| crystal | symmetry | theory | result |
|---|---|---|---|
| tantalum tungsten vanadium germanide (Ta3WV4Ge4) | #107 | PBEsol | density of states N(E) averaged over approximately E_F ± 0.4 eV 0.624 states/eV per atom; maximum zone-centre vibrational frequency of the computational cell 327.4 1/cm |
| Hf6AuSn intermetallic | #200 | r2SCAN | density of states N(E) averaged over approximately E_F ± 0.4 eV 0.756 states/eV per atom; maximum zone-centre vibrational frequency of the computational cell 218.7 1/cm |
| titanium tantalum carbide (Ti7TaC4) | #160 | r2SCAN | density of states N(E) averaged over approximately E_F ± 0.4 eV 0.538 states/eV per atom |
| ordered ZrSe0.75S0.25 | #107 | optB88-vdW | density of states N(E) averaged over approximately E_F ± 0.4 eV 0.630 states/eV per atom |